First-principles data

Within HSE06, the PdSi3P4(102) surface (I-42m) (terminated by PdSi3P4 over PdSi3P4, from the bulk band edges) is found to have a VBM depth below vacuum of 5.7 eV.
Within HSE06, the (001) surface of ZnGa2SiAs4 (I-42m) (ending in half a plane of Ga over 2 As, from the bulk band edges) is found to have a VBM depth below vacuum of 5.0 eV.